DFT results

crystal & symmetry & case & functional & result \\
\hline
Co-Ag-Cu compound CoAg$_{2}$Cu & C2/m, No. 12 & (010) surface, 8.0 Å slab & DFT-PBEsol & work function 4.32 eV \\
alpha-MgH2 & P42/mnm & - & DFT-PBEsol & computed band gap 3.47 eV \\